{"formula": "PbBAsS4", "sg": "P2_1, #4", "xc": "r²SCAN+rVV10 shifted to the HSE06 gap", "refractive index in the long-wavelength limit": 2.70, "optical permittivity ε_opt": 7.27, "refractive index n (λ = 589 nm)": 2.95, "long-wavelength Δn": 0.391, "refractive-index anisotropy at 589 nm": 0.575, "ν_d": 7.3}
{"formula": "TaHfLaN3", "sg": "P2_1/m, #11", "xc": "DFT-r2SCAN", "ε_2^inter(3 eV)": 9.2, "ε_2^inter(5 eV)": 5.9}